Computed values

Compound  Symmetry  Case  Functional  Remark  Isotropic hyperfine interaction with the ²⁹Si nucleus [MHz]  Anisotropic part b of the silicon-29 hyperfine interaction (where A∥ = a + 2b) [MHz]
Si2N2O  Cmc2_1  nearest-neighbor O_N–Al_Si pair, charge +1, spin 1/2, about C1 symmetry, nucleus: Si with 1 O at 1.61 Å and 3 N at 1.70 to 1.78 Å, 1.78 Å from the atom with the most spin  r2SCAN on HSE06 geometries  the isotropic part lacks core polarization  21.5  0.23
diamond cubic Si  Fd-3m  C on Si's site next to In on Si's site, charge 0, spin 1/2, about Cs symmetry, nucleus: Si with 3 Si at 2.33 to 2.35 Å and 1 In at 2.56 Å, 4.05 Å from the atom with the most spin  PBEsol on HSE06 geometries  the cell is far too small for this state; the isotropic part lacks core polarization  1.79  -1.48
4H-SiC  -  nearest-neighbor S_C–N_C pair, 4H polytype, charge 0, spin 1/2, on the hexagonal site of C and the quasi-cubic site of C, about Cs symmetry, nucleus: Si with 4 C at 1.88 to 1.90 Å, 2.75 Å from the atom with the most spin, mean of 2 alike  PBEsol on HSE06 geometries  probably depends on the cell's size; the isotropic part lacks core polarization  -10.3  -1.82
zinc-blende Si0.5Ge0.5  -  vanadium interstitial defect, an ordered alloy, charge +1, spin 2, about Td symmetry, nucleus: Si with 4 Ge at 2.38 to 2.46 Å and 1 V at 2.51 Å, 2.51 Å from the atom with the most spin, mean of 4 alike  r2SCAN on HSE06 geometries  the ground state is unsure; a mean over unlike nuclei or directions; the isotropic part lacks core polarization  10.2  0.31